DFT results

zero-bias MIM junction of FE Hf0.5Zr0.5O2(001) (Pca2_1) with W(110) on both sides, 8 cation planes thick, ordered alloy, bcc W strained to fit the film, single domain, polarization counted from cubic fluorite, with Ga in place of all the outermost cations and 1/2 O removed for each outermost cation at its top interface, polarized away from the top interface, at the interface that the polarization points toward
functional: r2SCAN+rVV10
remark: not checked against measurements; an interface reacted
distance between the film's outermost cation plane and the first electrode plane: 2.60 Å
buckling Δz of the first electrode plane: 0.34 Å
net Bader charge on the half of the electrode adjacent to the interface: 0.13 e/nm²
mean O Bader charge (outermost O sites of the film): -1.26 e
maximum protrusion of film oxygen beyond the film's outermost cations: 0.96 Å

zero-bias MIM junction of FE HfO2(001) (Pca2_1) with W(110) on both sides, 8 cation planes thick, bcc W strained to fit the film, abrupt single-domain model, polarization counted from cubic fluorite, with 1/2 O removed and 1/2 N added for each outermost cation at its top interface, polarized away from the top interface, at the interface that the polarization points toward
functional: r2SCAN+rVV10
remark: not checked against measurements
distance between the film's outermost cation plane and the first electrode plane: 2.55 Å
buckling Δz of the first electrode plane: 0.35 Å
net Bader charge on the half of the electrode adjacent to the interface: -0.17 e/nm²
mean O Bader charge (outermost O sites of the film): -1.26 e
maximum protrusion of film oxygen beyond the film's outermost cations: 0.87 Å

metal-ferroelectric-metal stack of (111)-oriented Pca2_1 Hf0.5Zr0.5O2 and Rh(111) electrodes at zero bias, 6 cation planes thick, ordered alloy, fcc Rh strained to fit the film, abrupt single-domain model, polarization counted from cubic fluorite, with 1/2 O added and 1/2 H added for each outermost cation at its top interface, polarized toward the top interface, at the interface that the polarization points away from
functional: r2SCAN+rVV10
remark: not checked against measurements
distance between the film's outermost cation plane and the first electrode plane: 2.88 Å
buckling Δz of the first electrode plane: 0.15 Å
net Bader charge on the half of the electrode adjacent to the interface: 1.04 e/nm²
mean O Bader charge (outermost O sites of the film): -1.22 e
maximum protrusion of film oxygen beyond the film's outermost cations: 1.00 Å

wurtzite-type Zn0.67Mg0.33O(0001) capacitor with Ni-terminated NiAl(001) electrodes at zero bias, 8 cation planes thick, ordered alloy with zigzag chains of the rarer cation, CsCl-type NiAl strained to fit the film, abrupt single-domain model, at the interface that the polarization points toward
functional: r2SCAN+rVV10
remark: not checked against measurements
distance between the film's outermost cation plane and the first electrode plane: 2.00 Å
buckling Δz of the first electrode plane: 0.14 Å
net Bader charge on the half of the electrode adjacent to the interface: -1.96 e/nm²
mean O Bader charge (outermost O sites of the film): -1.39 e
maximum protrusion of film oxygen beyond the film's outermost cations: -0.62 Å

wurtzite-structured Al0.67Sc0.33N(0001) thin film with ruthenium (0001) top and bottom electrodes shorted together, 8 cation planes thick, ordered alloy with zigzag chains of the rarer cation, hcp Ru strained to fit the film, abrupt single-domain model, with 1/3 N added for each outermost cation at its top interface, polarized away from the top interface, at the interface that the polarization points away from
functional: r2SCAN+rVV10
remark: not checked against measurements
distance between the film's outermost cation plane and the first electrode plane: 2.79 Å
buckling Δz of the first electrode plane: 0.23 Å
net Bader charge on the half of the electrode adjacent to the interface: 4.36 e/nm²
mean N Bader charge (outermost N sites of the film): -1.63 e
maximum protrusion of film nitrogen beyond the film's outermost cations: 2.04 Å

wurtzite-type Zn0.67Mg0.33O(0001) capacitor with Si-terminated NiSi2(111) electrodes at zero bias, 8 cation planes thick, ordered alloy with zigzag chains of the rarer cation, fluorite-type NiSi2 strained to fit the film, abrupt single-domain model, at the interface that the polarization points away from
functional: r2SCAN+rVV10
remark: not checked against measurements
distance between the film's outermost cation plane and the first electrode plane: 2.39 Å
buckling Δz of the first electrode plane: 0.15 Å
net Bader charge on the half of the electrode adjacent to the interface: 4.49 e/nm²
mean O Bader charge (outermost O sites of the film): -1.51 e
maximum protrusion of film oxygen beyond the film's outermost cations: 0.74 Å

P4mm KNbO3(001) ferroelectric capacitor with SrO-terminated SrNbO3(001) top and bottom electrodes in short circuit, 17 cation planes thick, ending in NbO2, cubic perovskite SrNbO3 strained to fit the film, started as one domain, polarity named as it started, at the interface that the polarization points toward
functional: r2SCAN+rVV10
remark: not checked against measurements; the film split into two opposed domains, so its polarization and field are only means
distance between the film's outermost cation plane and the first electrode plane: 2.08 Å
buckling Δz of the first electrode plane: 0.16 Å
net Bader charge on the half of the electrode adjacent to the interface: 1.96 e/nm²
mean O Bader charge (outermost O sites of the film): -1.31 e
maximum protrusion of film oxygen beyond the film's outermost cations: 0.25 Å

shorted capacitor of monoclinic (P21/c) ZrO2 (001) between O-ended IrO2(100) electrodes, 8 cation planes thick, clamped to the polar phase's lattice, twofold axis a along the polar phase's long axis, rutile IrO2 strained to fit the film, single domain, at the narrower of its two interfaces
functional: r2SCAN+rVV10
remark: not checked against measurements; an electrode reconstructed; the film reconstructed here
distance between the film's outermost cation plane and the first electrode plane: 1.74 Å
buckling Δz of the first electrode plane: 0.79 Å
net Bader charge on the half of the electrode adjacent to the interface: -1.26 e/nm²
mean O Bader charge (outermost O sites of the film): -1.16 e
maximum protrusion of film oxygen beyond the film's outermost cations: 1.49 Å

zero-bias MIM junction of FE ZrO2(111) (Pca2_1) with Ru(0001) on both sides, 6 cation planes thick, hcp Ru strained to fit the film, abrupt single-domain model, polarization counted from cubic fluorite, with 1/2 F added for each outermost cation at its top interface, polarized away from the top interface, at the interface that the polarization points toward
functional: r2SCAN+rVV10
remark: not checked against measurements
distance between the film's outermost cation plane and the first electrode plane: 2.80 Å
buckling Δz of the first electrode plane: 0.15 Å
net Bader charge on the half of the electrode adjacent to the interface: -0.72 e/nm²
mean O Bader charge (outermost O sites of the film): -1.27 e
maximum protrusion of film oxygen beyond the film's outermost cations: 0.79 Å

metal-ferroelectric-metal stack of (111)-oriented Pca2_1 Hf0.5Zr0.5O2 and Ir(111) electrodes at zero bias, 6 cation planes thick, ordered alloy, fcc Ir strained to fit the film, abrupt single-domain model, polarization counted from cubic fluorite, with 1/2 O added and 1/2 H added for each outermost cation at its top interface, polarized toward the top interface, at the interface that the polarization points away from
functional: r2SCAN+rVV10
remark: not checked against measurements
distance between the film's outermost cation plane and the first electrode plane: 2.96 Å
buckling Δz of the first electrode plane: 0.13 Å
net Bader charge on the half of the electrode adjacent to the interface: 0.91 e/nm²
mean O Bader charge (outermost O sites of the film): -1.21 e
maximum protrusion of film oxygen beyond the film's outermost cations: 1.03 Å